Calculated properties

Crystal, Symmetry, Functional, Result
Hf-Co-Au compound HfCo₂Au, P4/mmm, r2SCAN meta-GGA, average Bader volume per Hf atom 12.2 Å3; average Bader volume per Co atom 12.6 Å3; average Bader volume per Au atom 19.2 Å3
C₄N₅S₃Cl₃, P2₁/m, r2SCAN+rVV10, minimum C–N interatomic distance 1.30 Å; minimum N–S interatomic distance 1.52 Å; minimum C–S interatomic distance 1.75 Å; minimum S–Cl interatomic distance 2.00 Å
Sr-Au-Al compound SrAu₅Al₂, Immm, r2SCAN meta-GGA, "unscreened Drude ħω_p 5.61 eV; minimum principal-axis bare plasma energy ħω_p,min 4.74 eV; lowest bulk plasmon energy 11.36 eV; plasmonic FOM (−Re ε/Im ε) at 633 nm 0.88; solar energy absorption of an opaque layer 26 %; luminous transmittance of a 10 nm thick film 26 %"
Cs₂RbCd₂Br₇ (cesium rubidium cadmium bromide), I4/mmm, HSE06 hybrid DFT, computed direct gap E_g^dir 3.15 eV; computed band gap including spin-orbit coupling 2.63 eV
TaNb₁₄Sb (tantalum niobium antimonide), P4/mmm, r2SCAN meta-GGA, unscreened Drude ħω_p 5.32 eV; lowest bulk plasmon energy 21.07 eV; plasmonic FOM (−Re ε/Im ε) at 633 nm 0.30; solar energy absorption of an opaque layer 34 %; luminous transmittance of a 10 nm thick film 23 %; bandwidth of hyperbolic dispersion 0.00 eV
Pt-Ag-Zn compound Pt₄AgZn₈, Pmm2, r2SCAN meta-GGA, ε_2^inter(0.5 eV) 100; ε_2^inter(0.75 eV) 58; ε_2^inter(1 eV) 33; ε_2^inter(1.25 eV) 25; ε_2^inter(1.5 eV) 22; ε_2^inter(2 eV) 14
Ag-Au-Ga compound Ag₂AuGa, Pnma, r2SCAN meta-GGA, "lightness (L*) 87; CIELAB a* (+ red, − green) 0.00; colour coordinate b* 0.00; chroma in the CIE L*a*b* colour space 1"
Sr-Ca-Au compound SrCaAu₄, Immm, r2SCAN meta-GGA, Fermi-level DOS including spin-orbit effects 0.31 per eV per atom